Simulation summary

LaYPt2Ge4 in Immm, #71 | r2SCAN | reflectance (450 nm) 47 % | reflectance (550 nm) 47 % | reflectance (633 nm) 48 % | reflectance (650 nm) 49 %
ScMgAg2 in Fm-3m, #225 | r2SCAN | reflectance (450 nm) 49 % | reflectance (550 nm) 51 % | reflectance (633 nm) 52 % | reflectance (650 nm) 53 %
Ba2LaB18 in P4/mmm, #123 | r2SCAN | reflectance (450 nm) 29 % | reflectance (550 nm) 28 % | reflectance (633 nm) 23 % | reflectance (650 nm) 21 %
Ba2Cu5Ga4 in Fmmm, #69 | r2SCAN | reflectance (450 nm) 52 % | reflectance (550 nm) 56 % | reflectance (633 nm) 59 % | reflectance (650 nm) 60 %
Mg2Ru5B4 in Pbam, #55 | r2SCAN | reflectance (450 nm) 48 % | reflectance (550 nm) 49 % | reflectance (633 nm) 49 % | reflectance (650 nm) 49 %
NiPdZnIn in F-43m | r2SCAN | reflectance (450 nm) 45 % | reflectance (550 nm) 49 % | reflectance (633 nm) 43 % | reflectance (650 nm) 46 %
Sr2PtAu3In4 in P-4m2, #115 | r2SCAN | reflectance (450 nm) 60 % | reflectance (550 nm) 70 % | reflectance (633 nm) 73 % | reflectance (650 nm) 73 %
KPaS2 in R-3m, #166 | r²SCAN+rVV10 | reflectance (450 nm) 12 % | reflectance (550 nm) 17 % | reflectance (633 nm) 31 % | reflectance (650 nm) 32 %
Mg3Ge2 in P43212, #96 | r2SCAN | reflectance (450 nm) 65 % | reflectance (550 nm) 64 % | reflectance (633 nm) 63 % | reflectance (650 nm) 63 %
La3Ir3Sb4 in I-43d, #220 | r2SCAN | reflectance (450 nm) 40 % | reflectance (550 nm) 42 % | reflectance (633 nm) 36 % | reflectance (650 nm) 38 %
Sc3FeZn2 in P4/mmm | r2SCAN | reflectance (450 nm) 45 % | reflectance (550 nm) 42 % | reflectance (633 nm) 41 % | reflectance (650 nm) 41 %
La6C2NS3 in C2/m, #12 | r2SCAN | reflectance (450 nm) 23 % | reflectance (550 nm) 21 % | reflectance (633 nm) 22 % | reflectance (650 nm) 22 %